Crystal; Space group; Theory; Result
Cu1 H1 Mg1 Pd2; P4/mmm; r²SCAN; "quadrupole coupling size (Pd) 65.7 MHz; highest NQR line (Pd) 19.7 MHz; field gradient Vzz (Cu) 0.47 ×10²¹ V/m²; field gradient's asymmetry (Cu) 0.00; quadrupole coupling size (Cu) 2.49 MHz; highest NQR line (Cu) 1.25 MHz"
Ca1 Ga3 Pt1; I4mm; r²SCAN; "states at the Fermi level per eV per atom of its element (Ca 3d) 0.30; states at the Fermi level per eV per atom of its element (Pt 5d) 0.25; states at the Fermi level per eV per atom of its element (Ga 4s) 0.055; states at the Fermi level per eV per atom of its element (Ga 4p) 0.33"
Ge2 La1 Mg1 Pd1; I-4m2; r²SCAN; formation energy -0.82 eV per atom
Sn2SeS3; Pmn21; r2SCAN+rVV10 shifted to the HSE06 gap; "calculated onset above band gap 0.63 eV; onset of direct absorption at 10 per μm 2.80 eV; direct absorption at 589 nm 0.40 per μm; efficiency of an ideal solar cell 0.5 μm thick by direct absorption 13.0 %"